DFT results

Crystal  Symmetry  Method  Remark  Heat of formation [eV per atom]
Ba₂SrS₃  P3̄m1, No. 164  PBEsol  -  -2.15
Hf2SnO6  P-31m  HSE06  doubtful: two programs disagree under PBEsol  -2.82